Computed values

A15 Mo3Si (Pm-3n) by DFT-PBEsol → density of states within about 0.4 eV of the Fermi energy 0.483 states/eV per atom, G_VRH 139.6 GPa, E_VRH 356.9 GPa, elastic stiffness constant C11 502.1 GPa, elastic stiffness constant C12 151.6 GPa, elastic stiffness constant C44 119.8 GPa [experiment: Young's modulus = 295 GPa (A15), C11 = 505 GPa (single crystal, nanoindentation), C44 = 130 GPa (single crystal, nanoindentation)]
tetragonal intermetallic Y₃Ag₂Ga (P4/mmm, #123) by DFT-HSE06 → density of states within about 0.4 eV of the Fermi energy 0.506 states/eV per atom